ZrO2 (polar orthorhombic Pca2₁) doped with Zn on 3.12% of the cation sublattice and charge-balanced by vacancies on 1.56% of O sites, film orientation (111), biaxial strain 0%, one Zr31ZnO63 SQS, switching path: uniform, via Pbcm, oxygen through the cation planes by r²SCAN (remark: the same calculation in r2SCAN+rVV10 missed its lab check; real films switch at far lower fields) => homogeneous-switching coercive field from the path's steepest slope, forward 14.6 MV/cm, ideal coercive field from the steepest point of the switching energy profile, backward 14.1 MV/cm
ZrO2 (polar orthorhombic Pca2₁) doped with Nd on 6.25% of the cation sublattice and charge-balanced by vacancies on 1.56% of O sites, (111)-oriented film at 0% epitaxial strain, biaxial, one Zr30Nd2O63 special quasirandom structure, uniform switching in which polar layers become spacers and vice versa by GGA-PBEsol (remark: the same calculation in r2SCAN+rVV10 missed its lab check; real films switch at far lower fields) => homogeneous-switching coercive field from the path's steepest slope, forward 7.7 MV/cm, ideal coercive field from the steepest point of the switching energy profile, backward 3.4 MV/cm